Calculated properties

## K3AuSe2 [R-3c]
r2SCAN+rVV10 results
effective mass of holes in the a–b plane: 14 mₑ
hole eff. mass (c direction): 2.4 mₑ

## Mg₂ScY [P4/mmm]
r²SCAN results
average net Bader charge per Y atom: 1.00 e
average net Bader charge per Sc atom: 0.88 e
average net Bader charge per Mg atom: -0.94 e